DFT results

SnMgAg<sub>2</sub>Se<sub>4</sub> (I-4); DFT-HSE06; calculated direct band gap 1.31 eV; calculated fundamental gap including spin–orbit effects 1.25 eV; calculated lowest direct bandgap including spin-orbit interaction 1.25 eV